Calculated properties

Crystal	Symmetry	Case	Theory	Formation energy per atom [eV/atom]
PdPtBiSn	P3m1	1 + 1 superlattice	r2SCAN meta-GGA	-0.41